Fe$_{2}$O$_{3}$ (bulk) (R-3c), etch reaction 1/2 Fe2O3(s) + 3 Hacac(g) → Fe(acac)3(g) + 1.5 H2O(g) / rev-vdW-DF2//r²SCAN+rVV10 (remark: only r2SCAN+rVV10 has a lab check's verdict; another spin state is close in energy) / ΔE$_{rxn}$ per atom removed (overall reaction): 0.39 eV
CuCl$_{2}$ surface with (001) orientation, reaction Cu* + 2 Cl* + DME(g) → Cu vacancy + CuCl2(DME)(g) (DME = 1,2-dimethoxyethane) at a top Cu atom (originally bonded to 4 Cl), 1.67 nm² surface cell / HSE06-D3(BJ)//r²SCAN+rVV10 (remark: not checked against measurements; a lower magnetic state may exist; its electronic state is in doubt) / ΔE$_{rxn}$ per atom removed (overall reaction): 2.57 eV
SnF$_{4}$ (bulk) (I4/mmm), etch reaction SnF4(s) + 4 HCl(g) → SnCl4(g) + 4 HF(g) / r²SCAN+rVV10 / ΔE$_{rxn}$ per atom removed (overall reaction): 0.67 eV
fluorinated beta-Ga$_{2}$O$_{3}$(010), 11.6 F/nm², reaction Ga* + 3 F* + PMe3(g) → Ga vacancy + GaF3(PMe3)(g) at a top Ga atom (originally bonded to 3 F and 2 O), 1.37 nm² surface cell / HSE06-D3(BJ)//r²SCAN+rVV10 (remark: not checked against measurements; the surface is metastable, as it has a lower form) / ΔE$_{rxn}$ per atom removed (overall reaction): 2.56 eV